| Crystal | Space group | Theory | Remark | Result |
|---|---|---|---|---|
| manganese silver tin telluride MnAg₂SnTe₄ | No. 121 | DFT-PBEsol | - | net spin moment 0.56 μB per atom |
| GaAl₂As₂P | No. 119 | DFT-PBEsol | - | lowest zone-centre optic mode frequency (negative when imaginary) 80.32 cm^-1; average electronic part of the relative permittivity 10.19; directionally averaged long-wavelength refractive index 3.192 |
| rubidium palladium sulfide Rb₂PdS₂ | No. 71 | DFT (r2SCAN) | - | ρ 4.281 g cm⁻³; mean nearest-neighbour distance 2.786 Å; lattice parameter a 3.652 Å; unit cell dimension b 7.366 Å; length of lattice vector c 9.847 Å; average Rb-site bond length (17 nearest neighbors) 3.758 Å |
| cesium rubidium indium iodide Cs₂RbInI₄ | No. 10 | r2SCAN+rVV10 | doubtful | direction-averaged hole mass m_h (harmonic mean) 1.374 m₀ |